First-principles data

Task: estimate the DFT-PBEsol result for a neutral Cd vacancy in monoclinic ordered Cd0.25Mg0.75O (Pm) (32 atoms per supercell).
Answer: mean radial shift ⟨Δr⟩ of the defect's first neighbours (negative if inward) 0.145 Å and max. displacement of host atoms 0.476 Å

Task: estimate the DFT-PBE result for a neutral As vacancy in rhombohedral BiAgAsI (R3m) (28 atoms per supercell).
Answer: mean radial shift ⟨Δr⟩ of the defect's first neighbours (negative if inward) -0.603 Å and max. displacement of host atoms 1.021 Å

Task: estimate the DFT-PBEsol result for a neutral Si vacancy (next to 4 Mo, 5 Si and 1 W) in orthorhombic WMo2Si6 (tungsten molybdenum silicide) (C222) (36 atoms per supercell).
Answer: mean radial shift ⟨Δr⟩ of the defect's first neighbours (negative if inward) -0.056 Å and max. displacement of host atoms 0.183 Å

Task: estimate the DFT-PBEsol result for neutral antisite Lu on the Ni sublattice in half-Heusler BiNiLu (24 atoms per supercell).
Answer: mean radial shift ⟨Δr⟩ of the defect's first neighbours (negative if inward) 0.203 Å and max. displacement of host atoms 0.337 Å

Task: estimate the DFT-r2SCAN result for neutral antisite Al on the Ca sublattice in MgCu2-type Al2Ca (24 atoms per supercell).
Answer: mean radial shift ⟨Δr⟩ of the defect's first neighbours (negative if inward) -0.025 Å and max. displacement of host atoms 0.111 Å

Task: estimate the DFT-PBEsol result for a neutral Zn vacancy (site 2 of 3) in monoclinic CdHgZn3S5 (cadmium mercury zinc sulfide) (Cm) (30 atoms per supercell).
Answer: mean radial shift ⟨Δr⟩ of the defect's first neighbours (negative if inward) 0.004 Å and max. displacement of host atoms 0.122 Å

Q: What does DFT-PBE give for a neutral Ga vacancy (site 2 of 2) in InGa2AlO6 (Cm) (30-atom cell)?
A: The mean radial shift ⟨Δr⟩ of the defect's first neighbours (negative if inward) is 0.069 Å and the max. displacement of host atoms is 0.243 Å.

Q: What does DFT-PBE give for neutral antisite Sb on the Ga sublattice (next to 2 As and 2 Sb) in monoclinic Ga3As2Sb (Cm) (30 atoms per supercell)?
A: The mean radial shift ⟨Δr⟩ of the defect's first neighbours (negative if inward) is 0.254 Å and the max. displacement of host atoms is 0.343 Å.

Task: estimate the DFT-PBE result for neutral antisite Hf on the Zr sublattice in rhombohedral ZrHfCN (R3m) (28 atoms per supercell).
Answer: mean radial shift ⟨Δr⟩ of the defect's first neighbours (negative if inward) -0.022 Å and max. displacement of host atoms 0.028 Å

Q: What does DFT-PBE give for a neutral Mg vacancy in rocksalt MgO (54 atoms per supercell)?
A: The mean radial shift ⟨Δr⟩ of the defect's first neighbours (negative if inward) is 0.116 Å and the max. displacement of host atoms is 0.116 Å.

Q: What does DFT-PBEsol give for a neutral O vacancy (next to 2 Ti) in BaTiO3 (Pm) (30-atom cell)?
A: The mean radial shift ⟨Δr⟩ of the defect's first neighbours (negative if inward) is 0.104 Å and the max. displacement of host atoms is 0.116 Å.

Q: What does DFT (LDA) give for a neutral Sr vacancy in fluorite SrF2 (Fm-3m) (24-atom cell)?
A: The mean radial shift ⟨Δr⟩ of the defect's first neighbours (negative if inward) is 0.148 Å and the max. displacement of host atoms is 0.148 Å.